| formula | space group | case | theory | remark | result | lab value |
|---|---|---|---|---|---|---|
| cubic ordered Mg₀.₇₅Cd₀.₂₅ | Pm-3m | - | optB88-vdW | - | energy of formation -0.07 eV/atom | Mg3Cd (DO19, P63/mmc): formation enthalpy = -22.6 kJ/mol |
| hexagonal BaPdO₃ | P6₃mc | +1.2% uniaxial strain along [11-20] | PET-OMat-S (machine-learned potential) | - | energy relative to the unstrained cell 0.637 meV/atom; uniaxial stress, positive in tension 1.057 GPa | - |
| monoclinic Li₂GeSeTe | P2₁/m | - | vdW-DF-cx | - | mean electron mass 0.25 m_e | - |
| 3R-WS2 | R3m | -2.4% uniaxial strain along [1-100], other dimensions held | HSE06+D3 | - | mean distance to the nearest neighbour 2.372 Å; shortest distance from S to its first shell of neighbours 2.372 Å; longest distance from S to its first shell of neighbours 2.388 Å | - |
| orthorhombic Rb₂PtS₂ | Immm | on the lattice of K2PtS2 | HSE06 | - | calculated smallest direct gap 3.105 eV | - |
| tetragonal Ni₄ZnAl₃ | P4/mmm | - | LDA | - | density of states within about 0.2 eV of the Fermi level 0.450 states/eV per atom | - |
| TaWTi2C4 | Pmm2 | - | HSE12s+SOC | - | calculated band gap 0.00 eV | - |
| tetragonal ScGe₂TaO₈ | I-4m2 | - | PBEsol | - | calculated smallest direct gap 3.989 eV | - |
| La2Pd2O3N | Fmmm | - | r²SCAN | - | calculated band gap 0.00 eV | - |
| orthorhombic Cs₂PdO₂ | Cmc2₁ | - | r²SCAN | - | mean electron mass 1.26 m_e | - |
| tetragonal Ca₂NiN₂ | I4/mmm | - | LDA | - | largest spin moment on one atom 0.857 μB | - |
| cubic TiCu₂Al | Fm-3m | +0.8% biaxial strain in the (001) plane | EAM (force field) | without LO-TO splitting | top optical phonon 250 cm-1 | - |